r2SCAN+U gives hexagonal Na4Co7O14 (P-6) a ΔE to next VB (same spin) of 0.02 eV.

r2SCAN predicts that trigonal CdPdNpO6 (P-31c) has a ΔE to next VB (same spin) of 0.00 eV.

r2SCAN+U gives rhombohedral Ni3TeO6 (R3) a ΔE to next VB (same spin) of 0.00 eV.

r2SCAN+U gives triclinic CaMn2Si4O12 (P1) a ΔE to next VB (same spin) of 0.05 eV.

r2SCAN predicts that Ba3HoRu2O9 (P63/mmc) has a ΔE to next VB (same spin) of 0.07 eV.

r2SCAN predicts that trigonal RbCrOsO6 (P312) has a ΔE to next VB (same spin) of 0.00 eV.

r2SCAN predicts that triclinic CuS2O7 (P-1) has a ΔE to next VB (same spin) of 0.01 eV.

r2SCAN+U predicts that MnAt2O6 (P21) has a ΔE to next VB (same spin) of 0.16 eV.

r2SCAN gives monoclinic Cs2HgOsF6 (C2/m) a ΔE to next VB (same spin) of 1.99 eV and a splitting between the highest spin-up and highest spin-down valence states of 0.61 eV.

r2SCAN predicts that SrRu2O6 (P63/mcm) has a ΔE to next VB (same spin) of 0.00 eV.

r2SCAN gives trigonal CsMnIO6 (P312) a ΔE to next VB (same spin) of 0.17 eV.

r2SCAN+U gives monoclinic Sr2MnWO6 (C2/m) a ΔE to next VB (same spin) of 0.04 eV.

r2SCAN+rVV10 predicts that KEuBr3 (R-3) has a ΔE to next VB (same spin) of 0.00 eV.

r2SCAN+rVV10 gives monoclinic Cs2TaI4Br2 (C2/m) a ΔE to next VB (same spin) of 1.17 eV.

r2SCAN+rVV10 gives monoclinic K3Bi2NpS6 (C2/m) a ΔE to next VB (same spin) of 0.11 eV.

r2SCAN+U+rVV10 gives trigonal KAgNiCl6 (P312) a ΔE to next VB (same spin) of 0.00 eV.

r2SCAN+U+rVV10 gives trigonal TlZnCrCl6 (P312) a ΔE to next VB (same spin) of 0.00 eV.

r2SCAN+U+rVV10 predicts that triclinic FeRu2(CO)6Cl6·8H2O (P-1) has a ΔE to next VB (same spin) of 1.67 eV and a splitting between the highest spin-up and highest spin-down valence states of 1.16 eV.

r2SCAN predicts that monoclinic Cs2Cu(CO3)2 (C2/m) has a ΔE to next VB (same spin) of 0.18 eV.

r2SCAN+U+rVV10 gives trigonal NiTcI6 (P-31m) a ΔE to next VB (same spin) of 0.07 eV.

r2SCAN+U predicts that triclinic CaZnMn(AsO4)2(OH)·H2O (P1) has a ΔE to next VB (same spin) of 0.50 eV.

r2SCAN gives monoclinic Sr2ZnRhO6 (P21/c) a ΔE to next VB (same spin) of 0.00 eV.

r2SCAN+U gives triclinic CoMnB2O5 (P-1) a ΔE to next VB (same spin) of 0.02 eV.

r2SCAN+rVV10 predicts that triclinic C12H12CoN2O6V2 (P-1) has a ΔE to next VB (same spin) of 0.10 eV.

r2SCAN+rVV10 gives monoclinic C12H8CoN4O2 (P21/c) a ΔE to next VB (same spin) of 0.00 eV.

r2SCAN+U gives triclinic Ni6OF11 (P1) a ΔE to next VB (same spin) of 0.10 eV.

r2SCAN+U predicts that argentojarosite (AgFe3(SO4)2(OH)6) has a ΔE to next VB (same spin) of 0.00 eV.

r2SCAN+U+rVV10 predicts that trigonal K3Mn2SnBr9 (P-3m1) has a ΔE to next VB (same spin) of 1.01 eV.

r2SCAN gives orthorhombic Ba4TiIrO8 (Cmmm) a ΔE to next VB (same spin) of 0.00 eV.

r2SCAN+U gives triclinic Na2CrCl2F2 (P-1) a ΔE to next VB (same spin) of 0.85 eV.

r2SCAN gives orthorhombic YCmZr2O7 (Imma) a ΔE to next VB (same spin) of 0.37 eV.

r2SCAN+U gives triclinic LiMnP4O12 (P1) a ΔE to next VB (same spin) of 0.65 eV.